Computed values

## ordered W<sub>0.5</sub>Mo<sub>0.5</sub>Se<sub>2</sub> (space group Pmma)
PBE+D3(BJ) results
remark: doubtful
mean electron mass: 0.63 m_e

## Sn<sub>3</sub>S<sub>2</sub>Se<sub>4</sub> (space group Cm), nanosheet, layer number N = 1
GGA-PBEsol results
remark: doubtful
mean electron mass: 0.33 m_e

## ordered In<sub>0.5</sub>Al<sub>1.5</sub>O<sub>3</sub> (space group R3)
DFT-LDA results
mean electron mass: 0.38 m_e

## Se<sub>5</sub>S<sub>4</sub> (space group P1)
rev-vdW-DF2 results
mean electron mass: 0.22 m_e

## AlInO<sub>3</sub> (space group Imma)
GGA-PBE results
mean electron mass: 0.26 m_e

## SnGe<sub>2</sub>SiO<sub>8</sub> (space group C2)
LAK results
mean electron mass: 0.51 m_e

## La2YAl3O9 (space group P-3m1)
GGA-PBE results
mean electron mass: 0.54 m_e

## Zr<sub>2</sub>SnHfO<sub>8</sub>, nanosheet
GGA-PBEsol results
mean electron mass: 0.39 m_e

## Al8Te2Se3S3 (space group P3m1)
PBE+D3(BJ) results
mean electron mass: 0.61 m_e

## lead tetrafluoride (space group I4/mmm), nanosheet, 3 ML
PBE+D3(BJ) results
mean electron mass: 0.84 m_e

## WTeS (space group C2/m), nanosheet, 2 ML
PBE+D3(BJ) results
mean electron mass: 0.55 m_e

## ordered Zn<sub>0.75</sub>Cd<sub>0.25</sub>O (space group P-43m)
revPBE results
mean electron mass: 0.07 m_e

## Al<sub>2</sub>In<sub>2</sub>BAs<sub>5</sub> (space group Cm)
PBEsol+D3(BJ) results
mean electron mass: 0.09 m_e

## 2H-SnS2 (space group P-3m1), sheet, 5 layers
PBE+D3(BJ) results
mean electron mass: 0.38 m_e

## Mg2HgZn2Te5 (space group R3m)
RPBE results
mean electron mass: 0.09 m_e

## Ga<sub>2</sub>AlInO<sub>6</sub> (space group R3)
GGA-PBE results
mean electron mass: 0.23 m_e